crystal & symmetry & system & theory & result & experiment \\
\hline
trigonal C6Mg2N6Os & No. 162 & - & r²SCAN+rVV10 & mean atomic volume 14 A^3/atom & - \\
tetragonal Ca2H5Pd2 & No. 123 & - & r²SCAN+rVV10 & highest Drude plasma frequency along any direction 5.63 eV; largest minus smallest principal plasma frequency 2.80 eV & - \\
monoclinic Cr6InO24Rb2Tl3 & No. 12 & - & DD-r²SCANH with spin-orbit coupling & calculated E_gap 3.9 eV & - \\
orthorhombic Al2B2Mo2Ni & No. 65 & - & r2SCAN & calculated E_gap 0.0 eV & - \\
ScCoH3 & Cmcm & - & r2SCAN & magnetic moment per atom 0.0 Bohr magnetons per atom & - \\
CaCN2 & R-3m & - & r²SCAN+rVV10 & effective hole mass m_h* along the direction of largest mass 1.66 m_0; splitting between the top two valence bands at the VBM 0.00 eV; smallest splitting between the lowest and next conduction bands near the conduction band minimum 2.53 eV; minimum same-k energy spacing between the topmost valence band and the next near the valence band maximum 0.00 eV & - \\
Nb2AuC & P63/mmc & - & PBEsol with the coupling to phonons & Sommerfeld coefficient 6.38 mJ/(mol K²) & - \\
monoclinic CoP2 & No. 14 & - & r2SCAN & calculated density 5.17 g/cm³; formation energy with respect to competing phases -10 meV atom⁻¹; cohesion energy 4.35 eV atom⁻¹ & density = 5.08 g/cm³ (monoclinic, 300 K) \\
cubic GeLiPdRh & No. 216 & - & r2SCAN & mean atomic volume 13 A^3/atom & - \\
trigonal AlBaHSi & No. 156 & - & HSE06 & calculated E_gap 1.2 eV & - \\
monoclinic Na3O4P & No. 5 & - & r²SCAN+rVV10 & calculated density 2.66 g/cm³; cohesion energy 4.65 eV atom⁻¹ & Na3O4P (P-421c): cohesive energy = 3550.7 kJ/mol (298 K) \\
rhombohedral F6Na3Tl & No. 146 & gap: own, wavelength: 589, thickness: 500 & r2SCAN & optical anisotropy Δn (589 nm) 0.008; Abbe number 29.8 & - \\
Ti2V3Ga3 & I4/m & - & r2SCAN & mean atomic volume 15 A^3/atom & - \\
sulvanite-type Cu3NbS4 & - & - & r²SCAN+rVV10 & CBM effective mass 1.24 m_0 & - \\
trigonal NaOSi & No. 164 & - & rev-vdW-DF2 & mean atomic volume 16 A^3/atom & - \\
tetragonal BaHMgSb & No. 129 & - & r2SCAN & mean atomic volume 26 A^3/atom & - \\